Calculated properties

We ran r2SCAN+rVV10 on Mg-Sn co-doped wurtzite GaN with 16.7% Mg and 16.7% Sn on the cation sites (cell and ions relaxed to zero stress, single Ga₃₂Mg₈Sn₈N₄₈ SQS cell) and found that its effective coordination number of Ga is 3.9, its mean bond length of Ga is 1.954 Å, its effective coordination number of Mg is 4.0, its mean bond length of Mg is 2.054 Å, its effective coordination number of Sn is 4.0 and its mean bond length of Sn is 2.054 Å.
When cubic zinc-blende GaN with 12.5% of the cations substituted by Mg and 4.17% by Mo (cell and ions relaxed to zero stress, single Ga₄₀Mg₆Mo₂N₄₈ SQS cell) is calculated with r2SCAN+rVV10, the effective coordination number of Ga is 3.9, the mean bond length of Ga is 1.945 Å, the effective coordination number of Mg is 3.9, the mean bond length of Mg is 2.035 Å, the effective coordination number of Mo is 4.0 and the mean bond length of Mo is 1.868 Å.
We ran r2SCAN+rVV10 on rock-salt GaN co-doped with 12.5 at.% Zn and 12.5 at.% Sn (cation basis) (cell and ions relaxed to zero stress, single Ga₃₆Zn₆Sn₆N₄₈ SQS cell) and found that its effective coordination number of Ga is 5.9, its mean bond length of Ga is 2.116 Å, its effective coordination number of Sn is 6.0, its mean bond length of Sn is 2.161 Å, its effective coordination number of Zn is 5.8 and its mean bond length of Zn is 2.201 Å.
When rock-salt GaN co-doped with 25 at.% Be and 25 at.% Hf (cation basis) (cell and ions relaxed to zero stress, single Ga₂₄Be₁₂Hf₁₂N₄₈ SQS cell) is calculated with r2SCAN+rVV10, the effective coordination number of Ga is 5.0, the mean bond length of Ga is 2.076 Å, the effective coordination number of Hf is 5.6, the mean bond length of Hf is 2.170 Å, the effective coordination number of Be is 3.0 and the mean bond length of Be is 1.697 Å.